Calculations on O interstitial near the interfaces of HfO$_2$ on SiO$_2$ on Si(001) (0.6 Å into the Si from interface 1, the upper (001) face of Si against SiO$_2$, bonded to 2 Si at charge 0, bonded to 2 Si at charge -2) with DFT-HSE06 (remark: one site in one model; its rebonding leaves an atom further out short of a bond; its depth differs with its charge) yield a closest-neighbor bond length of the O atom, to Si, charge state -2 of 1.647 Å and an IAO-based partial atomic charge on O at total charge -2 of -0.95 e.